crystal  case  functional  remark  result
C2H5 adsorbed on the Ir(111) surface with 3.1 preadsorbed acetylacetonate ligands per nm²  1.61 nm² cell, acac: acetylacetonate  optB88-vdW//rev-vdW-DF2  the same calculation in rev-vdW-DF2 missed its lab check on clean surfaces; the layer rearranges into a higher form than its reference, and a lower one may exist; the layer has a lower arrangement that the search missed; the search may have missed a lower arrangement of the layer  formation energy (reference species: CH4(g), H2(g)) 1.49 eV
COOH on the (110) surface of molybdenum precovered with 7.1 CO species per nm²  1.12 nm² surface supercell  rev-vdW-DF2  this method missed its lab check on clean surfaces  formation energy w.r.t. H2O(g) + CH4(g) + H2(g) 0.65 eV; adsorption energy relative to that on the clean surface (positive = destabilized) 0.09 eV
Ni(CH3NC(CH3)NCH2)(Me-amd) adsorbed on Al-terminated Ni2Al3(10-11)  Me-amd: N,N'-dimethylacetamidinate  optB88-vdW//rev-vdW-DF2  the same calculation in rev-vdW-DF2 missed its lab check  formation energy w.r.t. Ni(s) + CH4(g) + NH3(g) + H2(g) 4.33 eV
CH2CN adsorbed on Al/Cu-terminated η2-CuAl(001) (axes b < c < a)  -  rev-vdW-DF2  this method missed its lab check  formation energy w.r.t. CH4(g) + NH3(g) + H2(g) 2.09 eV
Rh(PF3) on P-precovered Rh(111) (6.0 P/nm²)  1.01 nm² surface supercell  optB88-vdW//rev-vdW-DF2  the same calculation in rev-vdW-DF2 missed its lab check on clean surfaces  formation energy w.r.t. Rh(s) + HF(g) + PH3(g) + H2(g) -2.86 eV
Zr(CH3)2 adsorbed on Al-terminated D023-ZrAl3(110)  -  optB88-vdW//rev-vdW-DF2  the same calculation in rev-vdW-DF2 missed its lab check  formation energy relative to Zr(s), CH4(g) and H2(g) 0.24 eV
near-interface interstitial O atom in the Al2SiO5-on-GaN(0001) stack  1.3 Å into the amorphous Al2SiO5 from interface 2, the N face, (000-1), of GaN against Al2SiO5, bonded to 2 Al + 1 Si at charge +2, bonded to 3 Al at charge -2, Fermi level at the VBM of GaN, against O2 molecules  DFT-HSE06  one site in one model; its depth differs with its charge; not checked against measurements  defect formation energy E_f for q = -1 2.54 eV
In_Hf near the a-HfO2/a-InGaZn4O7 interface  a-HfO2 side of interface 2, 2.0 Å in, bonded to 8 O, EF = E_VBM of amorphous InGaZn4O7, against elemental tetragonal In and hcp Hf  DFT-HSE06  one site in one model; not converged with the cell's size; a hybrid's energy for a metal is a doubtful reference; not checked against measurements  defect formation energy E_f for q = -1 8.93 eV
NiCl on Al/Ni-terminated NiAl(110) with 7.5 preadsorbed Cl atoms/nm²  0.94 nm² surface supercell  RPBE//rev-vdW-DF2  the same calculation in rev-vdW-DF2 missed its lab check on clean surfaces  formation energy relative to Ni(s), HCl(g) and H2(g) 0.20 eV; adsorption energy relative to that on the clean surface (positive = destabilized) 0.41 eV